Computed values

PBEsol on r²SCAN+rVV10 geometries gives an unsupported ultrathin film of alpha-phase Al2O3 (corundum, R-3c) consisting of 7 cation layers parallel to (0001) (2×2 surface cell of 78 Å² with 1 Ga on Al sites in the second cation layer from the surface, unterminated, Miller indices referred to a 4.8 × 4.8 × 13.0 Å cell) (remark: not checked against measurements) a solution energy (taking up β-Ga2O3 and giving off corundum) of 0.230 eV per Ga and a dopant-induced shift in the vacuum-level step ΔE_vac (dopant side minus far side) of -0.01 eV.
PBEsol on HSE06 geometries predicts that F on O's site next to Si on La's site in hexagonal La2O3 (P-3m1) (charge +1, spin 1/2, on the O site with 6 La at a mean 2.73 Å, about C1 symmetry, nucleus: Si with 4 O at 1.65 to 1.68 Å, part of the defect, 3.97 Å from the atom with the most spin) (remark: this charge is never the stable one; the cell is far too small for this state; the isotropic part lacks core polarization) has a Fermi-contact hyperfine coupling a for silicon-29 of -15.3 MHz and an anisotropic HF interaction constant b for ²⁹Si (defined by A∥ = a + 2b) of -0.21 MHz.
PBEsol ΔSCF on HSE06 geometries predicts that an N atom (bonded to 1 Al at 1.79 Å and 2 Ga at 1.84 to 1.85 Å; 0.0 Å from the defect's centre; 1.0 Å into the Al0.25Ga0.75N from the interface at the N face (000-1) of Al0.25Ga0.75N) at an N dangling bond (backed by two Ga and one Al) (charge -1; 1.0 Å into the Al0.25Ga0.75N from the interface at the N face (000-1) of Al0.25Ga0.75N) in a stack of polar-oriented Al0.25Ga0.75N with SiO2 overlayers (remark: atoms' shifts narrowly missed their lab check; one small model of the interface) has a N 1s binding energy minus its average over interior sites of the Al0.25Ga0.75N without the defect of -1.83 eV, an initial-state contribution to the N 1s core-level shift relative to the mean line position inside defect-free Al0.25Ga0.75N of -2.03 eV and a ΔEB(N 1s), final-state component, referred to the average line inside the Al0.25Ga0.75N in the defect-free structure of 0.20 eV.
LAK on r²SCAN geometries gives an O atom (bonded to 1 Ga and 2 Zn; 3.72 Å from the defect) at interstitial H (charge -1; as a hydroxyl; nearest metals Zn at 2.4 Å, Zn at 2.4 Å, Zn at 2.7 Å, Zn at 2.9 Å and Ga at 3.3 Å) in amorphous ternary oxide containing gallium and zinc in a mole ratio of 1 to 2 (remark: such values missed their lab check; a learned potential made the glass; metals trap two of the electrons, and in HSE06 such forms are almost never as stable as charge +1; includes a lasting rearrangement of the glass) a nuclear quadrupole coupling constant C_Q of ¹⁷O of 4.13 MHz.
PBEsol ΔSCF on r²SCAN+rVV10 geometries gives a C atom (in C4H12NSi; bonded to 3 H and N; one of 2 alike) of reacted SiMe3(NMe2) (split into C4H12NSi (on Ta), CH2 (on Ta) and H (on Ta)) on bare θ-TaN(0001), ending in Ta (coverage = 1.12/nm2) (remark: its lab check passed, but had no case like this; the surface is metastable, as it has a lower form; other products may be lower) a C 1s core-level binding energy (CLBE, Fermi-level reference, aligned to one measured peak) of 285.57 eV.
ωB97X-D3(BJ) predicts that the transition state of the gas-phase protolysis WO2Cl2 + CH3C(O)OH → WO2(CH3C(O)O)Cl + HCl (singlet path) has a breaking W–Cl bond length of 2.94 angstrom, a Mayer bond order for the W-Cl bond being cleaved of 0.26, a breaking H–O bond length of 1.80 angstrom, a Mayer bond order for the H-O bond being cleaved of 0.07, a bond-forming W···O distance of 1.95 angstrom and a Mayer bond order of the incipient W···O bond of 0.83.
hybrid DFT (HSE06) gives Cu on B's site in BN (F-43m) (charge 0, spin 1, about C2v symmetry, nucleus: N with 4 B at 1.55 to 1.57 Å, 3.98 Å from the atom with the most spin, mean of 2 alike) a nitrogen-14 hyperfine interaction tensor eigenvalue closest to zero of 1.64 MHz, an intermediate-magnitude principal value of the ¹⁴N hyperfine tensor of 1.65 MHz, a largest-magnitude principal component of the nitrogen-14 hyperfine interaction of 4.19 MHz and a core polarisation term of the ¹⁴N isotropic HFCC of -0.73 MHz.
r²SCAN molecular dynamics gives one impact of a neutral 15 eV Ar atom on bare W(110) plus 14.2 F/nm² (normal incidence, trajectory passing 1.68 Å from a F atom 1.6 Å above the top and 1.37 Å from a F atom 1.3 Å above the top, slab at 0 K, depth measured down from the host's highest atom, negative above it) (remark: one trajectory, not a mean) an instantaneous slab kinetic energy (t = 1.3 fs) of 0.00 eV, an instantaneous slab kinetic energy (t = 8.9 fs) of 0.00 eV, an instantaneous slab kinetic energy (t = 16.6 fs) of 0.04 eV, an instantaneous slab kinetic energy (t = 26.2 fs) of 1.53 eV, an instantaneous slab kinetic energy (t = 40.2 fs) of 3.65 eV and an instantaneous slab kinetic energy (t = 57.2 fs) of 5.80 eV.
r²SCAN+rVV10//rev-vdW-DF2 predicts that gaseous Ag3(C5HF6N2)3 in the saturated vapor over solid Ag3(C5HF6N2)3 (C5HF6N2 has SMILES FC(F)(F)c1cc(C(F)(F)F)[n-]n1) (ordered representation of a disordered molecular crystal, in space group P-1, primitive cell containing 2 formula units) (remark: the same calculation in rev-vdW-DF2 missed its lab check on differences between like compounds; melting and decomposition are ignored; a very soft mode may overstate the entropy and pressure) has a vapour-phase mole fraction at the temperature where the vapour pressure reaches 1 Torr of 1.
optB88-vdW on rev-vdW-DF2 geometries predicts that an ordered monolayer of the amine C4H11N (R-NH2 → RNH2*, R = butyl) on clean (10-10) facet of AlN (packing density 2.59 molecules/nm², 2 per supercell) (remark: this kind of calculation missed its lab check; such changes were mostly too negative; protons moved, so the layer isn't quite the equation's product) has a work function shift ΔΦ on coating (vacuum-level step, excluding band bending) of -1.10 eV.
rev-vdW-DF2 predicts that the bond-breaking step CH3CH(CH3)OH* → CH3CH(CH2)OH* + H* on bromine-precovered molybdenum (110), 5.3 Br nm⁻² (surface cell area 1.12 nm²) has a carbon-hydrogen distance in the activated complex (bond being broken) of 1.50 angstrom, a magnitude of the TS imaginary frequency with the slab atoms held fixed of 1057 cm-1, a net QTAIM charge on the adsorbate in the transition state of -0.36 e and a ΔE_ZPE‡ for the forward reaction of -0.18 eV.
HSE06 ΔSCF on r²SCAN+rVV10 geometries gives a C atom (in C6H15O3Si; bonded to 3 H and C; one of 3 alike) of reacted Si(OEt)4 (split into C6H15O3Si (on Hf and O) and C2H5O (on Hf)) on fluorinated m-HfO2(001) with 7.6 bridging F/nm² (coverage = 0.95/nm2) (remark: its lab check passed, but had no case like this; one of several forms of this termination; the surface is metastable, as it has a lower form; other products may be lower) a C 1s core-level binding energy (CLBE, from the surface's pre-adsorption vacuum level, aligned to one measured peak) of 290.82 eV.
r²SCAN+rVV10 on rev-vdW-DF2 geometries gives an ordered monolayer of the phosphonic acid C10H6F17O3P (R-PO(OH)2 → RPO3* + H2, R = 1H,1H,2H,2H-perfluorodecyl) on bare Co(0001) (3.81 molecules per nm², 2 per cell) (remark: this kind of calculation missed its lab check; such changes were mostly too negative) an overlayer-induced change in work function ΔW of 0.65 eV.
hybrid DFT (HSE06) predicts that As on Al's site in alpha-Al2O3 (R-3c) (net spin 1 μB at charge -1 and 0 μB at charge -2) (remark: such values missed their lab check) has a relaxation energy in charge state -1, from the equilibrium geometry of charge state -2 of 1.70 eV, a S (q = -1, from the q = -2 geometry) of 36, an effective phonon energy at charge -1, -1/-2 configuration coordinate of 40 meV, a relaxation energy in charge state -2, from the equilibrium geometry of charge state -1 of 1.52 eV, a S (q = -2, from the q = -1 geometry) of 34 and an effective phonon energy at charge -2, -1/-2 configuration coordinate of 38 meV.
DFT-PBEsol predicts that the band of the antisymmetric deformation of CH3 bonded to Sn (4 modes per cell) at the reacting site after the step O-SnMe3* + H2O → O-SnMe2(OH)* + CH4 (earlier: SnMe4 binds at O-H and loses Me as CH4) on a-InGaZnO4 (6.9 OH/nm²) (cell area 1.2 nm²) (remark: not checked against measurements; one small patch, and a learned potential made the glass; another conformer than in r2SCAN+rVV10; the product may have lower forms) has an IR intensity per cell with the field normal to the surface of 4.5 km/mol.
transition-state theory on r²SCAN+rVV10 predicts that one Kr atom in amorphous La2Si2O7 network (remark: not checked against measurements; a learned potential made the glass; uncertain by an order of magnitude or more; a real film may be far more permeable; in some cells a lower path may be missing, or the top is approximate, as no saddle converged, or what the saddle joins is unconfirmed, or one of the path's saddles is unconfirmed, so the barrier may be too low, or the energy may include a settling of the glass, or the gas only turns or shifts at the saddle) has a lg P at 25 °C (permeability P in mol/(m·s·Pa), dilute permeant, median over 5 cells) of -71.3, a lg P at 200 °C (permeability P in mol/(m·s·Pa), dilute permeant, median over 5 cells) of -50.2, a lg P at 400 °C (permeability P in mol/(m·s·Pa), dilute permeant, median over 5 cells) of -39.6 and a lg P at 900 °C (permeability P in mol/(m·s·Pa), dilute permeant, median over 5 cells) of -28.9.
DD-RSH-CAM predicts that Se on F's site in rhombohedral YOF (R-3m) has a shortest Se–O bond length, q = +5 of 1.69 angstrom, a distance of the Se atom from the lattice site, charge +5 of 2.25 angstrom, a shortest Se–O bond length, q = +1 of 1.83 angstrom, a distance of the Se atom from the lattice site, charge +1 of 0.71 angstrom, a shortest Se–Y bond length, q = -1 of 2.58 angstrom and a distance of the Se atom from the lattice site, charge -1 of 0.16 angstrom.
PBE0-D3(BJ)/SMD//B3LYP-D4 predicts that the HCl-mediated oxidation of the Si-H linkage of cluster Si(GeH3)3-H (SiGe model) by H2O2 in H2O (3 additional explicit water molecules, 1 M preassociated etchant, single-step oxidation) (remark: this method missed its lab check) has a maximum Gibbs energy rise from the reactants or any minimum to a later transition state at 25 °C of 115.4 kJ mol⁻¹ and a log10 of the Eyring rate constant per bond (s⁻¹) at 25 °C and 1 M preassociated etchant of -7.4.
HSE06-D3(BJ)//r²SCAN+rVV10 with a ωB97M-V cluster correction predicts that the reaction O-H* + SiH2(NMe2)2 → O-SiH2(NMe2)* + HNMe2 (first ligand exchange) on α-cristobalite SiO2(101) surface with 4.9 single silanol groups/nm² (1.63 nm² supercell) (remark: r2SCAN+rVV10 missed its lab check on barriers; other bonds change too; the saddle may be that of another motion) has a forward barrier relative to an intermediate of 0.54 eV, an energy of the transition state with respect to the infinitely separated reactants of -0.67 eV, a reverse activation barrier from an intermediate of 1.26 eV and an overall Ea (max. rise from any state to a later state, incl. desorption) of 0.97 eV.
DFT (r2SCAN) gives an O atom (bonded to 3 Ga at 1.86 to 1.91 Å) (the higher in coupling of 2 such) in amorphous ternary oxide containing gallium and zinc in a mole ratio of 5 to 1 (defect-free, melt-quenched sample 3) (remark: such values missed their lab check; a learned potential made the glass) a nuclear quadrupole coupling constant C_Q of ¹⁷O of 6.33 MHz and an asymmetry ηQ of the quadrupole coupling tensor of 0.14.
collision-limit rate theory on PW6B95-D3(BJ)//ωB97X-D3(BJ) predicts that the gas-phase abstraction Si(CH3)3(N(CH3)2) + Br → Si(CH3)3(N(CH2)(CH3)) + HBr (remark: no saddle was found, and the real rate may be far lower) has a log10 of an upper bound on the high-pressure-limit rate coefficient in cm³ molecule⁻¹ s⁻¹ at 100 °C of -9.6, a log10 of an upper bound on the high-pressure-limit rate coefficient in cm³ molecule⁻¹ s⁻¹ at 200 °C of -9.5, a log10 of an upper bound on the high-pressure-limit rate coefficient in cm³ molecule⁻¹ s⁻¹ at 300 °C of -9.4 and a log10 of an upper bound on the high-pressure-limit rate coefficient in cm³ molecule⁻¹ s⁻¹ at 400 °C of -9.4.
DFT-PBEsol predicts that Ag at the Mo(110)/Ru(0001) coincidence interface (A = 1.05 nm² per solute, coincidence lattice of 15:16 surface meshes, azimuthal rotation 24.7°, Ru strained by 3% and 0.9%) (remark: the same calculation in r2SCAN missed its lab check; an idealized interface, with no sites tried inside the Ru) has a Rice-Wang change in work of separation per solute atom, solute on the Mo fracture surface (negative if embrittling) of -1.09 eV.
HSE06-D3(BJ) on r²SCAN+rVV10 geometries gives a bilayer of BiTeI (Te-Bi-I from the bottom) on BiTeI (I-Bi-Te from the bottom) in AcB BaC stacking (stacking written from the bottom layer up, anion sites capitalized) (remark: not checked against measurements; sensitive to the layer spacing, which this method didn't relax) an E_rel (reference: AcB CbA stacking) of 166.83 meV per unit cell.
RPBE on r²SCAN geometries predicts that vacancy-mediated migration of In in cubic ruthenium aluminide (Pm-3m) (substituting for Al, as a complex with a vacant Al site) (remark: not checked against measurements; a structure wasn't relaxed in its final electronic state; an upper bound; activation energies built on it missed their lab check) has a barrier to long-range 3D migration of 3.17 eV and an E_saddle,max (solute hops) − E_min (solute–vacancy pair) of 3.01 eV.
r²SCAN+rVV10 gives the band of the Hf-N stretch of N bonded to two C, Hf and Ru (mixed with the skeletal bend at N bonded to two C, Hf and Ru; one mode per cell) at the reacting site after the step Hf(NMe2)4 → Hf(NMe2)3* + NMe2* on Ru(0001), with a quarter layer of O in hcp hollows (2×2) (1.0 nm² cell) (remark: not checked against measurements; the product may have lower forms) an IR intensity per cell with the field normal to the surface of 3.2 km/mol.
HSE06 (relaxed in HSE06) gives O_i defect in amorphous In-Ga-Zn oxide, cation ratio In:Ga:Zn = 3:1:2 (remark: a learned potential made the glass; not checked against measurements, and a related check on crystals missed) a SD of the (0/-2) CTL over sites of 0.14 eV and a standard deviation over sites of the (0/-2) transition level above the valence band maximum of 0.15 eV.
DFT (r2SCAN) gives Si-site Mg (MgSi) in 4H-silicon carbide (P63mc) (4H polytype, charge state 0, C_3v symmetry) an average distance between the defect Mg and its 4 neighbouring C atoms in a supercell of 96 lattice sites sampled at a single k-point of 2.101 angstrom and a total spin magnetic moment of 2 μ_B.
hybrid DFT (HSE06) gives V_N defect in the interface region of HfO2 on GaN(0001) (GaN side of interface 2, the N-face (000-1) of GaN facing HfO2, 6.2 Å in, 4 Ga neighbours) (remark: one site in one model; a metastable level; this method missed its lab check) an energy of the +3/+2 transition level relative to the valence-band edge of GaN of 0.65 eV, a (+3/+2) charge transition level below the CBM of GaN of 2.56 eV, a defect level (+3/+2) above EV of a-HfO2 of 1.27 eV, a CTL (+3/+2) depth below the a-HfO2 CBM of 4.28 eV, an energy of the +2/+1 transition level relative to the valence-band edge of GaN of 0.51 eV and a (+2/+1) charge transition level below the CBM of GaN of 2.70 eV.
binary-encounter-Bethe (BEB) theory on G0W0 levels//ωB97X-D3(BJ) gives gaseous GaMe2(hfac) (name: (hexafluoroacetylacetonato)dimethylgallium) (remark: not checked against measurements) a total cross section for ionization by electron impact at 10 eV of 0.0215 Å², a total cross section for ionization by electron impact at 12 eV of 0.417 Å², a total cross section for ionization by electron impact at 15 eV of 1.74 Å², a total cross section for ionization by electron impact at 20 eV of 6.06 Å², a total cross section for ionization by electron impact at 30 eV of 14.3 Å² and a total cross section for ionization by electron impact at 50 eV of 22.8 Å².
ωB97M-V/SMD//B3LYP-D4 predicts that the third transition state in the aqueous cleavage of the Si-N bond of SiCl(OH)2-NHSiH3 (a cluster model of nitride with leftover Cl) by F⁻ with NH4⁺ (3 further explicit waters, etchant at 1 mol/L, its parts already together, associative path; at this point: H transfer) has a Wiberg bond index of the Si–N bond to the leaving group of 0.39, an IAO partial charge of the central Si of 1.77 e and a charge of the departing N atom in the intrinsic atomic orbital basis of -0.94 e.
DFT-PBEsol gives intergranular diffusion of Ti along the Σ9 (221)[1-10] symmetric tilt boundary in fcc Ir (remark: the same calculation in r2SCAN missed its lab check) an energy of substitutional Ti relative to the lowest-energy Ti configuration there of 0.00 eV, a relative energy of the substitutional Ti–vacancy pair on Ir sites, referenced to the most stable Ti state there of 1.55 eV and a ΔE of the Ti interstitial or interstitialcy vs. the most stable Ti configuration there of 2.96 eV.
hybrid DFT (HSE06) gives W on C's site in C (Fd-3m) (net spin 1 μB at charge -1 and 0 μB at charge -2, in a metastable form at charge -1) (remark: such values missed their lab check) a relaxation energy in charge state -1, from the equilibrium geometry of charge state -2 of 0.33 eV, a S (q = -1, from the q = -2 geometry) of 9.7, an effective phonon energy at charge -1, -1/-2 configuration coordinate of 34 meV, a relaxation energy in charge state -2, from the equilibrium geometry of charge state -1 of 0.38 eV, a S (q = -2, from the q = -1 geometry) of 11 and an effective phonon energy at charge -2, -1/-2 configuration coordinate of 35 meV.